First-principles data

| compound | case | functional | remark | result |
|---|---|---|---|---|
| atomic Cl adsorbed on Si-terminated CoSi2(111) precovered with 10.8 O per nm² | 1.12 nm² cell | rev-vdW-DF2 | the surface itself rearranges; the layer rearranges into a lower form than its reference; the layer has a lower arrangement that the search missed; may include a further rebuilding of the surface | net Bader charge on the adsorbate -0.73 e; work function change on adsorption 0.23 eV; highest harmonic wavenumber of the adsorbate 336 cm-1 |
| HfCl4 adsorbed on bare Nb(110) | coverage 0.81 per nm², intact | r2SCAN+rVV10 | partly dissociated, with a bond stretched by over 18%; at best metastable, as a reacted form is lower in r2SCAN+rVV10 | net Bader charge on the adsorbate -1.54 e; work function change on adsorption -0.47 eV |
| CHF₃ on Si₀.₅Ge₀.₅(100)-(2×1):Cl, one Cl on every dimer atom | intact molecule, surface coverage 0.82 nm^-2 | r2SCAN+rVV10 | one random arrangement of the alloy | net Bader charge on the adsorbate -0.02 e; vacuum level shift on adsorption 0.40 eV |
| CO₂ adsorbed on monolayer MoS₂ (freestanding) | intact molecule, surface coverage 0.72 nm^-2 | r2SCAN+rVV10 | - | net Bader charge on the adsorbate -0.02 e; vacuum level shift on adsorption -0.01 eV |
| adsorbed atomic F on (2×1) Ge(100) in which every dimer has one OH at one end and one H at the other, the OH ends all on the same side of the row | coverage of 0.78 nm⁻² | r2SCAN+rVV10 | a bond of the surface opens | net Bader charge on the adsorbate -0.77 e; vacuum level shift on adsorption 0.23 eV; magnitude of the adsorbate's Hirshfeld spin moment 0.01 μB |
| HfCl4 adsorbed on Cu(100), with half a layer of Cl in fourfold hollows (c(2×2)) | intact molecule, surface coverage 0.99 nm^-2 | r2SCAN+rVV10 | - | net Bader charge on the adsorbate 0.00 e; work function change on adsorption 0.17 eV |
| hydroxylated monoclinic ZrO₂(001) with 7.5 bridging OH per nm² and atomic H adsorbed | coverage of 0.93 nm⁻² | r2SCAN+rVV10 | - | net Bader charge on the adsorbate 0.59 e; vacuum level shift on adsorption -0.38 eV; magnitude of the adsorbate's Hirshfeld spin moment 0.00 μB |
| adsorbed MoO₂Cl₂ on the hydroxylated (1̄11) surface of monoclinic HfO₂, with 2.3 terminal and 2.3 bridging OH groups per nm² | intact molecule, surface coverage 0.76 nm^-2 | r2SCAN+rVV10 | - | net Bader charge on the adsorbate -0.19 e; vacuum level shift on adsorption 0.50 eV |
| hexafluoroacetylacetone (enol) adsorbed on β-Si3N4(0001) with 6.0 F and 6.0 NH per nm² | coverage 0.67 per nm², intact | r2SCAN+rVV10 | - | net Bader charge on the adsorbate 0.00 e; vacuum level shift on adsorption -0.24 eV |
| WCl₅ on fluorinated α-Al₂O₃(0001), bridging F density 15.3 × 10¹⁴ cm⁻² | intact molecule, surface coverage 0.73 nm^-2 | r2SCAN+rVV10 | - | net Bader charge on the adsorbate 0.03 e; vacuum level shift on adsorption 0.12 eV; magnitude of the adsorbate's Hirshfeld spin moment 1.00 μB |
| SiH₂OC(CF₃)(CHC(CF₃)(O)) adsorbate on Rh(211) | - | rev-vdW-DF2 | some starts fell apart, so it may be short-lived | net Bader charge on the adsorbate -0.48 e; work function change on adsorption (one adsorbate per 1.78 nm²) 0.33 eV; highest harmonic wavenumber of the adsorbate 2962 cm-1 |
| RuCp2 adsorbed on hydroxylated rutile SnO2(110), with 4.7 terminal OH and 4.7 bridging OH per nm² | intact molecule, surface coverage 0.78 nm^-2 | r2SCAN+rVV10 | the gap nearly closes, so it's sensitive to the cell and method | net Bader charge on the adsorbate 0.09 e; vacuum level shift on adsorption -0.42 eV |